{"formula": "pyrochlore Lu2O7V2", "xc": "GGA-PBEsol", "remark": "doubtful: the average over energy may be far from the value at the Fermi level itself, and can even change the other way", "DOS near EF (about ±0.4 eV) [states/eV per atom]": 0.480}
{"formula": "orthorhombic Mo13Ti3", "sg": "Amm2", "xc": "r²SCAN", "DOS near EF (about ±0.4 eV) [states/eV per atom]": 0.624}
{"formula": "Pt2Al", "sg": "Pmma", "case": "+3% biaxial strain in the (001) plane", "xc": "WC", "DOS near EF (about ±0.4 eV) [states/eV per atom]": 0.281}
{"formula": "CaCu4As2", "sg": "P42/mnm", "case": "on the lattice of CaCu4P2", "xc": "HSE", "DOS near EF (about ±0.4 eV) [states/eV per atom]": 0.115}
{"formula": "orthorhombic MoS8Ti2V", "sg": "Pmm2", "xc": "rev-vdW-DF2", "DOS near EF (about ±0.4 eV) [states/eV per atom]": 0.493}
{"formula": "Zr2Nb3CrN6", "sg": "P3m1", "case": "spins ferromagnetic", "xc": "GGA-PBEsol", "DOS near EF (about ±0.4 eV) [states/eV per atom]": 0.413, "spin polarisation near the Fermi level [%]": -4.59, "highest spin moment of any atom [Bohr magnetons]": 1.898}
{"formula": "rhombohedral Ca3PdPt2Sr", "sg": "R3m", "case": "25% unlike-species pairs, R3m ordering", "xc": "GGA-PBEsol", "DOS near EF (about ±0.4 eV) [states/eV per atom]": 0.320, "E − E(R3m order, 50% unlike pairs) [meV atom⁻¹]": 7.475}
{"formula": "tetragonal BaCaCoMnO5", "sg": "I4/mmm", "case": "+2% [001] uniaxial strain", "xc": "vdW-DF2", "DOS near EF (about ±0.4 eV) [states/eV per atom]": 0.501, "spin polarisation near the Fermi level [%]": -44.38, "highest spin moment of any atom [Bohr magnetons]": 3.070}